First-principles data

Formula & Case & Theory & Remark & Result \\
\hline
Co(Me-amd)2 adsorbed on Si-terminated CoSi2(111) precovered with 2.7 N(CH3)2 per nm² & 1.49 nm² cell, Me-amd: N,N'-dimethylacetamidinate & RPBE//rev-vdW-DF2 & the same calculation in rev-vdW-DF2 missed its lab check on clean surfaces; an adsorbed state may be short-lived & adsorption energy, with more negative values meaning stronger binding 0.48 eV; adsorption energy penalty vs. the clean surface (positive = weaker binding) 2.27 eV \\
acetic acid adsorbed on graphite(0001) & not dissociated, surface concentration 0.77E14 cm-2 & rev-vdW-DF2//r2SCAN+rVV10 & - & E$_{ad}$ (negative values indicate attraction to the surface) -0.32 eV \\
Hf(NMe2)4 adsorbed on fluorinated bixbyite In2O3(111), with 10.1 F per nm² & not dissociated, surface concentration 0.56E14 cm-2 & RPBE-D3//r2SCAN+rVV10 & not checked against measurements; the gap nearly closes, so it's sensitive to the cell and method; one of several forms of this termination; a bond of the surface opens & E$_{ad}$ (negative values indicate attraction to the surface) -2.56 eV \\
RuO4 adsorbed on Ru(10-15) precovered with 14.8 H per nm² & 1.35 nm² cell & r2SCAN+rVV10//rev-vdW-DF2 & the same calculation in rev-vdW-DF2 missed its lab check on clean surfaces; the layer rearranges into a higher form than its reference, and a lower one may exist; the layer has a lower arrangement that the search missed & adsorption energy, with more negative values meaning stronger binding -5.40 eV \\
CoCp(CO)2 adsorbed on GaN(0001), with OH on three in four of the top Ga atoms and H2O on the rest & coverage 0.95 per nm², intact & ωB97M-V//r2SCAN+rVV10 & not checked against measurements; the slab has an unscreened polarization field; the surface is metastable, as it has a lower form & E$_{ad}$ (negative values indicate attraction to the surface) -0.61 eV \\
BCl3 adsorbed on bare α-Al2O3(1-102) & coverage 0.82 per nm², intact & RPBE-D3//r2SCAN+rVV10 & not checked against measurements & E$_{ad}$ (negative values indicate attraction to the surface) -2.31 eV \\
SiH$_3$Cl on Si-terminated tetragonal WSi$_2$(112) with 12.1 preadsorbed F atoms per nm² & surface cell area 1.24 nm² & optB88-vdW//rev-vdW-DF2 & the same calculation in rev-vdW-DF2 missed its lab check on clean surfaces; the surface itself rearranges; an adsorbed state may be short-lived; the layer has a lower arrangement that the search missed; the search may have missed a lower arrangement of the layer; may include a further rebuilding of the surface & adsorption energy, with more negative values meaning stronger binding -0.45 eV; adsorption energy penalty vs. the clean surface (positive = weaker binding) -0.06 eV \\
I* on Rh(111) with 3.0 pre-adsorbed PF$_3$* per nm² & surface cell area 1.01 nm² & RPBE//rev-vdW-DF2 & the same calculation in rev-vdW-DF2 missed its lab check on clean surfaces & adsorption energy, with more negative values meaning stronger binding -2.50 eV; adsorption energy penalty vs. the clean surface (positive = weaker binding) 0.14 eV \\